DFT results

Within LDA (VWN), a free-standing 2D crystal of BiSbSe2Te (parallel bilayer, Se-on-Bi stacking) is found to have a computed minimum direct band gap of 0.707 eV. A sheet of PtS2 (two layers, turned 180°, S over a deeper S) was studied in MS2, where its computed minimum direct band gap equals 1.641 eV. A sheet of InTe (two layers, parallel, Te over a hollow) was studied in HSE06@PBE, where its computed minimum direct band gap equals 1.623 eV. A sheet of CdCl2 (two layers, parallel, Cl over Cd) was studied in HSE06@PBE, where its computed minimum direct band gap equals 5.091 eV. A free-standing 2D crystal of MoS2 (bilayer, one layer rotated by 180°, S directly above S) was studied in LDA, where its computed minimum direct band gap equals 1.792 eV. A free-standing 2D crystal of SnS2 (bilayer, 0° twist, S over deeper-lying S) was studied in HSE06, where its computed minimum direct band gap equals 2.568 eV. Within PBE+D3(BJ), a free-standing 2D crystal of ordered In0.5Ga0.5Se is found to have a computed minimum direct band gap of 1.640 eV. A sheet of InS (two layers, turned 180°, S over a hollow) was studied in PBE+D3(BJ), where its computed minimum direct band gap equals 1.396 eV. Within HSE06@PBE, a sheet of Sb2SeTe2 (two layers, parallel, Te over Te) is found to have a computed minimum direct band gap of 0.639 eV. A free-standing 2D crystal of GaSe (2L, θ = 180°, Se atop Ga) was studied in PBE+D3(BJ), where its computed minimum direct band gap equals 1.581 eV. A free-standing 2D crystal of PtSSe (bilayer, one layer rotated by 180°, Se directly above Se) was studied in HSE06, where its computed minimum direct band gap equals 1.790 eV. Within rev-vdW-DF2, a sheet of WTe2 (two layers, parallel, Te over W) is found to have a computed minimum direct band gap of 1.055 eV. A free-standing 2D crystal of MoSSe was studied in r2SCAN, where its computed minimum direct band gap equals 1.766 eV. Within PBE+D3(BJ), a free-standing 2D crystal of WSTe is found to have a computed minimum direct band gap of 1.684 eV. Within r²SCAN+D3(BJ), a free-standing 2D crystal of GaS (parallel-stacked bilayer, S on top of S) is found to have a computed minimum direct band gap of 2.825 eV. Within HSE06@PBE, a free-standing 2D crystal of ordered In0.5Ga0.5Te (2L, θ = 180°, Te atop Ga) is found to have a computed minimum direct band gap of 1.511 eV.